compound & symmetry & case & functional & remark & result \\
\hline
monoclinic (P21/c) Hf0.5Zr0.5O2 with Y on 3.12% of the cation sites and F on 1.56% of the anion sites & - & stress-free, one quasi-random Zr16Hf15YO63F cell & r2SCAN+rVV10 & - & effective coordination number of yttrium 6.9; average bond length of Y 2.241 angstrom; effective coordination number of hafnium 6.7; average bond length of Hf 2.128 angstrom; effective coordination number of zirconium 6.7; average bond length of Zr 2.141 angstrom \\
zincite (ZnO) & - & $\mathrm{Sb_{Zn}}$, q = +2, 1 unpaired spin & r2SCAN meta-GGA & - & separation between the antimony atom and each of its 4 nearest oxygen atoms 2.01 angstrom; Sb–O stretching force constant for the 4 nearest O neighbors 13.0 eV/Å² \\
(01-12)-oriented InF$_3$ surface & - & ligand transfer F* + SiCl(CH3)3 → Cl* + SiF(CH3)3, which hands Cl to a top In atom (originally bonded to 6 F), lateral cell area of 1.17 nm² & rev-vdW-DF2//r2SCAN+rVV10 & not checked against measurements & initial-state adsorption energy E$_{ads}$ (negative values indicate binding) -0.37 eV; E$_{rxn}$, isolated reactants to isolated products -0.71 eV; reaction energy before product desorption, relative to the separated reactants -1.16 eV; desorption energy of the product molecule 0.45 eV \\
aqueous cleavage of the Si-O bond of Si(OH)3-OB(OH)3⁻ (a cluster model of borosilicate glass) by HO2⁻ (keeping its O-O bond) & - & 3 extra explicit H2O, [etchant] = 1 M, associative pathway & ωB97M-V/SMD//B3LYP-D4 & this method missed its lab check; the change with temperature is unreliable; continuum solvation is poor at so high a charge & activation free energy at 80 °C (largest rise from the reactants or any earlier minimum) 75.3 kJ/mol; log10 of the per-bond transition state theory rate in s⁻¹ at 80 °C in 1 M etchant 1.7 \\
a-InGaZnO (In:Ga:Zn = 1:3:6) & - & O atom (neighbours Ga at 1.93 Å (which has 4 O), Zn at 1.97 Å (4 O), Zn at 1.99 Å (3 O), In at 2.16 Å (5 O); 2.54 Å from the defect) at an O vacancy (charge +2; the missing O was bonded to 1 Ga and 3 Zn; nearest metals Zn at 2.0 Å, Zn at 2.5 Å, Zn at 2.8 Å, Zn at 2.8 Å and Ga at 3.0 Å), smeared by 1 eV, energy axis anchored to the peak position measured for ZnO & r2SCAN with a full core hole & not checked against measurements; a learned potential made the glass; includes a lasting rearrangement of the glass & oxygen K-edge photoabsorption cross section at peak 1 of 3 1.44 Mb; O K-edge absorption cross section at the 2nd of 3 peaks 0.69 Mb; O K-edge absorption cross section at the 3rd of 3 peaks 0.44 Mb \\
α-cristobalite SiO$_2$(101) with a single-silanol density of 4.9 nm⁻² & - & band of the Hf-C stretch of CH bonded to two C and Hf (mixed with the skeletal bend at CH bonded to two C and Hf; 2 modes per cell) at the reacting site after the step O-H* + HfCp2Me2 → O-Hf(C5H5)2Me* + CH4, lateral cell size 1.6 nm² & rev-vdW-DF2 & the product may have lower forms & mean internuclear distance r of the bonds taking part in the stretch 2.506 angstrom \\
perovskite KTaO$_3$:Na (2 Na_K per 8 f.u.) & - & single SQS realization in space group P4/mmm, no external stress, a ≤ b ≤ c in the pseudocubic frame & PBEsol on r2SCAN+rVV10 geometries & not checked against measurements; its symmetry isn't settled & site-averaged aa component of the Ta Born effective charge tensor 8.72 e; avg. Ta Born effective charge (BEC, bb component) 8.72 e; average c-axis Born charge of tantalum 8.72 e; site-averaged aa component of the O Born effective charge tensor -3.29 e; avg. O Born effective charge (BEC, bb component) -3.29 e; average c-axis Born charge of oxygen -3.29 e \\
HfSiO$_4$ & I4$_1$/amd, #141 & $\mathrm{Bi_{Si}}$ & DD-RSH-CAM & this method missed its lab check on levels & photoluminescence linewidth at room temperature for recombination of a conduction-band electron with the defect in charge state 0 0.76 eV \\
bare Ir(111) & - & surface Ir atom (bonded to 9 Ir, and to N of the adsorbate; 0.1 Å above the adsorbate-free surface's top heavy atom; one of 2 alike) beside intact adsorbed Al(NMe2)3, coverage 0.98 per nm² & RPBE ΔSCF on r2SCAN+rVV10 geometries & its lab check passed, but had no case like this & Ir 4f7/2 BE (vs. E$_F$, one-point calibration to experiment) 60.67 eV; Ir 4f7/2 relative binding energy (substrate line set to zero) -0.14 eV \\
gaseous CH2FCN & - & name: fluoroacetonitrile & G0W0@ωB97X-D3(BJ)//ωB97X-D3(BJ) & - & binding energy of occupied level 1 counted down from the HOMO, degenerate levels counted once 13.1 eV; binding energy of occupied level 2 counted down from the HOMO, degenerate levels counted once 13.4 eV; binding energy of occupied level 3 counted down from the HOMO, degenerate levels counted once 13.9 eV; binding energy of occupied level 4 counted down from the HOMO, degenerate levels counted once 14.9 eV; binding energy of occupied level 5 counted down from the HOMO, degenerate levels counted once 15.3 eV; binding energy of occupied level 6 counted down from the HOMO, degenerate levels counted once 18.7 eV \\
Sb$_2$Te$_3$ & - & recoiling Sb atom, tetradymite structure, PKA bonded to 6 Te, 140-atom supercell at 0 K, r2SCAN+rVV10 lattice, recoil along [-0.84 1 -0.16 -0.28], 14° from the nearest bond direction, impact parameter 0.8 Å with the Te atom 3.1 Å ahead & r2SCAN molecular dynamics & - & greatest distance of the primary recoil atom from its original site for an initial kinetic energy of 6.91 eV 1.32 angstrom; greatest distance of the primary recoil atom from its original site for an initial kinetic energy of 9.95 eV 1.54 angstrom; greatest distance of the primary recoil atom from its original site for an initial kinetic energy of 10.9 eV 1.61 angstrom; greatest distance of the primary recoil atom from its original site for an initial kinetic energy of 11.9 eV 1.69 angstrom \\
monoclinic HfO$_2$ & P2$_1$/c, #14 & $\mathrm{Se_{O}}$, charge -1, spin 1/2, on the O site with 3 Hf at a mean 2.08 Å, about C1 symmetry, nucleus: Hf with 7 O at 2.05 to 2.27 Å, 3.09 Å from the atom with the most spin & HSE06 hybrid DFT & hardly checked against measurements for such a metal; the orbital term is left out, and may be large; the isotropic part lacks core polarization & A$_{iso}$(¹⁷⁷Hf) -22.2 MHz; ¹⁷⁷Hf anisotropic hyperfine parameter b (A∥ = a + 2b) 5.99 MHz \\